Q: What does PET-MAD-S 1.6 (machine-learned potential) give for HfWN (Cm)?
A: The modulus of rigidity (Hill average) is 118.0 GPa and the Young's modulus (Voigt–Reuss–Hill average) is 308.0 GPa.

Task: estimate the CHGNet 0.3.0 (machine-learned potential) result for NaLiMn₃O₆ (C2).
Answer: modulus of rigidity (Hill average) 30.14 GPa, Young's modulus (Voigt–Reuss–Hill average) 78.32 GPa, Poisson's ratio νH in the Hill approximation 0.299, polycrystalline longitudinal sound velocity 5.199 km/s, transverse acoustic velocity vT in polycrystalline form 2.783 km/s and θD^el 412.7 K